Computed values

formula & symmetry & theory & bulk modulus [GPa] \\
\hline
monoclinic Zr$_{2}$Ti$_{3}$Si$_{4}$ & P2$_{1}$/c, #14 & PBEsol & 155 \\